First-principles data

formula, system, functional, remark, E_ad (negative values indicate attraction to the surface) [eV]
"AlEt3 adsorbed on Si(100)-(2×1), with one NH2 and one H on each dimer, and every NH2 on the same side of the row", "coverage 0.85 per nm², intact", rev-vdW-DF2//r²SCAN+rVV10, "not checked against measurements; counts from the monomer, though the vapour can be largely dimers", -1.36